Calculated properties

Within SevenNet-l3i5+D3(BJ) (machine-learned potential), LaCu2AlO4 (C2/m) is found to have a polycrystalline shear modulus in the Voigt-Reuss-Hill approximation of 40.50 GPa, a modulus of elasticity (Hill average) of 109.0 GPa, a Poisson's ratio ν_H in the Hill approximation of 0.346, a polycrystalline longitudinal elastic wave velocity v_l of 5.622 km/s, a shear sound speed (polycrystalline) of 2.726 km/s and a θ_D from elastic constants of 382.1 K.
zinc-blende BeTe was studied in DFT (PBEsol), where its polycrystalline shear modulus in the Voigt-Reuss-Hill approximation equals 41.33 GPa, its modulus of elasticity (Hill average) equals 101.2 GPa and its E − E_WZ equals -4.82 meV/atom.